Calculated properties

Crystal  Space group  System  Theory  Remark  ΔE_f [eV]
VSnS3Te  P3m1  neutral V vacancy, 24-atom cell, from the pure elements  DFT-LDA  doubtful: it includes the strain energy of another functional's geometry  2.61